Calculated properties

compound & system & theory & remark & quadrupole coupling C_Q of ¹⁷O [MHz] \\
\hline
amorphous InGaO_x (In/Ga = 1/1) & O atom (bonded to 3 Ga; 3.73 Å from the defect) at interstitial H (charge -1; as a hydroxyl; nearest metals Ga at 2.4 Å, Ga at 2.5 Å, In at 2.7 Å, In at 2.7 Å and Ga at 2.7 Å) & LAK on r2SCAN geometries & such values missed their lab check; a learned potential made the glass; metals trap two of the electrons, and in HSE06 such forms are almost never as stable as charge +1; includes a lasting rearrangement of the glass & 5.15 \\